Calculated properties

We ran LDA on the (10-11) face of titanium indium nitride Ti2In2N (R-3m) (8.1 Å slab) and found that its electron work function is 3.26 eV.
We ran r2SCAN on the (100) face of La-Ag-Al compound LaAg2Al2 (I4/mmm) (9.0 Å slab) and found that its electron work function is 3.77 eV.